DFT results

We ran r²SCAN shifted to the HSE06 gap on Hf₂Ir₂BiSb (space group Pm) and found that its RI (long-wavelength limit) is 3.94, its high-frequency dielectric constant ε_∞ is 15.5, its real part of the complex refractive index at 589 nm is 4.36, its long-wavelength birefringence is 0.008, its refractive-index anisotropy at 589 nm is 0.076 and its photon energy at which the direct absorption coefficient reaches 1 μm⁻¹ is 0.86 eV.

When GeNb2O6 (space group R3m) is calculated with r²SCAN shifted to the HSE06 gap, the RI (long-wavelength limit) is 2.26, the high-frequency dielectric constant ε_∞ is 5.12, the real part of the complex refractive index at 589 nm is 2.36, the long-wavelength birefringence is 0.086, the refractive-index anisotropy at 589 nm is 0.088 and the Abbe value is 17.

We ran r²SCAN+rVV10 shifted to the HSE06 gap on C13H10F3N3O2 (space group P-1) and found that its RI (long-wavelength limit) is 1.85, its high-frequency dielectric constant ε_∞ is 3.41, its real part of the complex refractive index at 589 nm is 1.96, its long-wavelength birefringence is 0.680, its refractive-index anisotropy at 589 nm is 0.880 and its photon energy at which the direct absorption coefficient reaches 1 μm⁻¹ is 3.29 eV.

When Cs3Pu2Br9 (space group P-3m1) is calculated with r²SCAN+rVV10 shifted to the HSE06 gap, the RI (long-wavelength limit) is 1.74, the high-frequency dielectric constant ε_∞ is 3.04, the real part of the complex refractive index at 589 nm is 1.77, the long-wavelength birefringence is 0.006, the refractive-index anisotropy at 589 nm is 0.007 and the Abbe value is 38.